| Crystal | System | Functional | Remark | Result |
|---|---|---|---|---|
| dissociative step AlCl → Al + Cl with all species adsorbed on Al/Ni-terminated NiAl(110) | - | harmonic transition-state theory on optB88-vdW//rev-vdW-DF2 | the same calculation in rev-vdW-DF2 missed its lab check on barriers; the saddle has no imaginary mode on a rigid slab | log10 of the forward rate constant in s⁻¹ (200 °C) 0.4; log10 of the forward rate constant in s⁻¹ (300 °C) 2.5; log10 of the forward rate constant in s⁻¹ (400 °C) 4.0; log10 of the backward rate constant in s⁻¹ (300 °C, per site at unit coverages) 12.2; log10 of the reaction probability per collision from the gas (300 °C) 0.0 |
| reaction SiH4* + F* → SiH3* + HF* on the W(110) surface | - | harmonic transition-state theory on rev-vdW-DF2 | this method missed its lab check on barriers; probably too high; only an estimate, as no saddle converged | log10 of the forward rate constant in s⁻¹ (200 °C, per site at unit coverages) 0.4; log10 of the forward rate constant in s⁻¹ (300 °C, per site at unit coverages) 2.9; log10 of the forward rate constant in s⁻¹ (400 °C, per site at unit coverages) 4.7 |
| CH3Cl* → CH3* + Cl* on the Si-terminated Mo3Si(110) surface | - | harmonic transition-state theory on r2SCAN+rVV10//rev-vdW-DF2 | the same calculation in rev-vdW-DF2 missed its lab check on barriers | log10 of the forward rate constant in s⁻¹ (200 °C) 1.4; log10 of the forward rate constant in s⁻¹ (300 °C) 3.3; log10 of the forward rate constant in s⁻¹ (400 °C) 4.7; log10 of the backward rate constant in s⁻¹ (300 °C, per site at unit coverages) -8.3; log10 of the reaction probability per collision from the gas (300 °C) -7.3 |
| CH2CHCHCH2_ads → CH2CHCHCH_ads + H_ads on aluminum-terminated theta-phase CuAl2(001) | - | harmonic transition-state theory on r2SCAN+rVV10//rev-vdW-DF2 | the same calculation in rev-vdW-DF2 missed its lab check on barriers | log10 of the forward rate constant in s⁻¹ (200 °C) -3.4; log10 of the forward rate constant in s⁻¹ (300 °C) -0.5; log10 of the forward rate constant in s⁻¹ (400 °C) 1.6; log10 of the backward rate constant in s⁻¹ (300 °C, per site at unit coverages) 2.4; log10 of the reaction probability per collision from the gas (300 °C) -2.1 |
| reaction Ir(Me-amd)(CO)2* → Ir(CO)2* + Me-amd* on Ir(111) | Me-amd: N,N'-dimethylacetamidinate | harmonic transition-state theory on RPBE//rev-vdW-DF2 | DFT didn't follow the whole path | log10 of the forward rate constant in s⁻¹ (200 °C) 1.7; log10 of the forward rate constant in s⁻¹ (300 °C) 3.2; log10 of the forward rate constant in s⁻¹ (400 °C) 4.3; log10 of the backward rate constant in s⁻¹ (300 °C, per site at unit coverages) 3.6; log10 of the reaction probability per collision from the gas (300 °C) -3.3 |
| the reaction CH3N(CH2)CH2O* → CH3N(CH2)CH2* + O* on Cu(111) | - | harmonic transition-state theory on optB88-vdW//rev-vdW-DF2 | the same calculation in rev-vdW-DF2 missed its lab check on barriers; no saddle was found on the path | log10 of the forward rate constant in s⁻¹ (200 °C) 8.0; log10 of the forward rate constant in s⁻¹ (300 °C) 9.0; log10 of the forward rate constant in s⁻¹ (400 °C) 9.8; log10 of the backward rate constant in s⁻¹ (300 °C, per site at unit coverages) 13.1 |
| decomposition of adsorbed CCC to adsorbed C2 and adsorbed atomic carbon on the Mo(321) surface | - | harmonic transition-state theory on optB88-vdW//rev-vdW-DF2 | the same calculation in rev-vdW-DF2 missed its lab check on barriers | log10 of the forward rate constant in s⁻¹ (200 °C) 8.7; log10 of the forward rate constant in s⁻¹ (300 °C) 9.5; log10 of the forward rate constant in s⁻¹ (400 °C) 10.1; log10 of the backward rate constant in s⁻¹ (300 °C, per site at unit coverages) 4.5 |
| the reaction SiHCl* → SiCl* + H* on Si-terminated TaSi2(10-12) | - | harmonic transition-state theory on optB88-vdW//rev-vdW-DF2 | the same calculation in rev-vdW-DF2 missed its lab check on barriers | log10 of the forward rate constant in s⁻¹ (200 °C) 13.0; log10 of the forward rate constant in s⁻¹ (300 °C) 13.0; log10 of the forward rate constant in s⁻¹ (400 °C) 13.1; log10 of the backward rate constant in s⁻¹ (300 °C, per site at unit coverages) 10.6 |
| cyclo[C(CH2CH3)(SiCl)CHCHCHCH]* dissociation to (EtCp)* and SiCl* over Ru/Si-terminated RuSi(110) in the CsCl structure | - | harmonic transition-state theory on rev-vdW-DF2 | this method missed its lab check on barriers | log10 of the forward rate constant in s⁻¹ (200 °C) 6.6; log10 of the forward rate constant in s⁻¹ (300 °C) 7.8; log10 of the forward rate constant in s⁻¹ (400 °C) 8.7; log10 of the backward rate constant in s⁻¹ (300 °C, per site at unit coverages) 7.9 |
| cyclo[CH(CH2CH3)CH2CH2CH2CH2]_ads → cyclo[C(CH2CH3)CH2CH2CH2CH2]_ads + H_ads at the nickel (111) surface | - | harmonic transition-state theory on rev-vdW-DF2 | this method missed its lab check on barriers | log10 of the forward rate constant in s⁻¹ (200 °C) 3.2; log10 of the forward rate constant in s⁻¹ (300 °C) 4.9; log10 of the forward rate constant in s⁻¹ (400 °C) 6.0; log10 of the backward rate constant in s⁻¹ (300 °C, per site at unit coverages) 8.6; log10 of the reaction probability per collision from the gas (300 °C) -5.4 |
| elementary step CH3CH2CH2CH2* + * → CH3CH2CHCH2* + H* on Ru(0001) | - | harmonic transition-state theory on RPBE//rev-vdW-DF2 | - | log10 of the forward rate constant in s⁻¹ (200 °C) 11.5; log10 of the forward rate constant in s⁻¹ (300 °C) 11.8; log10 of the forward rate constant in s⁻¹ (400 °C) 12.0; log10 of the backward rate constant in s⁻¹ (300 °C, per site at unit coverages) 8.1 |
| the reaction CH3CH2CH2* → CH3CHCH2* + H* on Si-terminated IrSi(011) (axes b < a < c) | - | harmonic transition-state theory on rev-vdW-DF2 | this method missed its lab check on barriers | log10 of the forward rate constant in s⁻¹ (200 °C) 3.3; log10 of the forward rate constant in s⁻¹ (300 °C) 5.0; log10 of the forward rate constant in s⁻¹ (400 °C) 6.2; log10 of the backward rate constant in s⁻¹ (300 °C, per site at unit coverages) 8.2 |